r2SCAN meta-GGA run on CdSn4SeTe4 (space group I4mm) finished: atomic volume = 30.5 Å^3/atom
DFT-LDA run on MgCu4S3Te2 (space group R3m) finished: electronic density of states near the Fermi level (within about 0.2 eV) = 0.686 states/eV per atom
DFT-LDA run on ScInSe2 (space group R3m) finished: calculated band gap = 0.00 eV
r2SCAN meta-GGA run on ordered Ge0.25Si0.75 (space group R3m), +0.8% (0001) biaxial strain finished: atomic volume = 21.0 Å^3/atom
r2SCAN meta-GGA run on FeNi3B2 (space group Fmm2) (remark: not the ground state) finished: E_form = -0.23 eV/atom
MACE-MPA-0 (machine-learned potential) run on Ta3MoSi2C2 (space group P3m1) finished: elastic stiffness coefficient c44 = 152.1 GPa, VRH Poisson's ratio = 0.285, longitudinal wave velocity of the polycrystalline aggregate = 5.795 km s⁻¹, aggregate shear-wave velocity VS = 3.178 km s⁻¹, θD^el = 444.5 K
DFT (PBEsol) run on BaSr3Mg2P4 (space group Cm) finished: longitudinal wave velocity of the polycrystalline aggregate = 4.811 km s⁻¹, aggregate shear-wave velocity VS = 2.785 km s⁻¹, θD^el = 306.8 K
PET-OMat-S (machine-learned potential) run on SrMgAu2 (space group P4/mmm) finished: lowest ω_opt(Γ) (< 0 if imaginary) = 49.16 cm-1
mBEEF run on Cu4BP (space group P4/mmm) finished: E_form = 0.20 eV/atom
DFT (PBEsol) run on Sc2Ir3Ga (space group R-3m) finished: electronic density of states near the Fermi level (within about 0.2 eV) = 0.654 states/eV per atom, Voigt–Reuss–Hill shear modulus = 80.07 GPa, aggregate Young's modulus Y (VRH) = 212.0 GPa, elastic stiffness coefficient c11 = 345.5 GPa, elastic stiffness coefficient c12 = 126.1 GPa, elastic stiffness coefficient c13 = 134.6 GPa
DFT (PBEsol) run on InAsO3 (space group R3m) finished: calculated band gap = 2.60 eV
r²SCAN+rVV10 run on NbRh2Al3 (space group P4/mmm) finished: atomic volume = 14.3 Å^3/atom
r²SCAN+D3(BJ)-ATM run on ScAlPAs (space group R3m), -1% (11-20) biaxial strain finished: ΔE vs. the undeformed cell = 1.770 meV per atom, mean in-plane stress (negative in compression) = -1.160 GPa
r2SCAN meta-GGA run on TaNO (space group C2/m) finished: minimum distance from N to its nearest neighbors = 1.910 angstrom, distance from N to its farthest first-shell neighbor = 2.209 angstrom
vdW-DF-cx run on TaV2MoO6 (space group R3), pressurized to 7.5 GPa (remark: doubtful: it relaxed to a cell whose proportions differ from the given one's by over 8%) finished: atomic volume = 10.2 Å^3/atom
r²SCAN+D3(BJ)-ATM run on Mg2SnGeN4 (space group Pmn21), -1.5% [100] uniaxial strain, lateral dimensions fixed finished: average high-frequency dielectric constant = 5.057, polarization-averaged long-wavelength refractive index = 2.249